DFT results

formula; case; method; remark; (0/2−) level's depth below the conduction band minimum [eV]
a-InGaZnO₄:O_i; at a site where it rests at charge 0 as a peroxide ion, with O bonded to Ga at 2.05 Å, and O bonded to In at 2.15 Å, In at 2.21 Å, In at 2.65 Å; DFT-r2SCAN; "a learned potential made the glass; not checked against measurements, and a related check on crystals missed; the RPA puts such levels lower in energy; one site in one model"; 0.60